At the harmonic transition-state theory on rev-vdW-DF2 level, breakdown of CHCHC(CCH)CHC already adsorbed on ruthenium (101̄5) into CHCC(CH)CHC* and CH* (remark: this method missed its lab check on barriers) shows a log₁₀ of the forward rate constant kf (s⁻¹) at 200 °C of 2.0, a log₁₀ of the forward rate constant kf (s⁻¹) at 300 °C of 4.0, a log₁₀ of the forward rate constant kf (s⁻¹) at 400 °C of 5.4 and a log10 of the reverse rate constant in s⁻¹ at 300 °C, per site at unit coverages of 2.3.

At the r²SCAN + T-matrix and Boltzmann transport level, Ru on Si's site in 4H-SiC (P63mc) (4H polytype, hexagonal (h) Si site, neutral, 1e20 defects/cm³, averaged over directions) (remark: this method missed its lab check) shows a κph at T = 200 K of 273 W/m-K, a κph at T = 400 K of 131 W/m-K and a κph at T = 600 K of 90.6 W/m-K.

According to HSE06, As replacing W in 2H-WS₂ (remark: this method missed its lab check) has an ε(0/1-) − Ev of 0.34 eV and an Ec − ε(0/1-) of 1.25 eV.

According to HSE06, wurtzite GaN with Dy on 33.3% of the cation sites (stress-free, one quasi-random Ga32Dy16N48 cell) (remark: the same calculation in r2SCAN+rVV10 missed its lab check) has an electronic dielectric constant in the basal plane of 5.65 and a high-frequency dielectric constant parallel to the c axis of 5.72.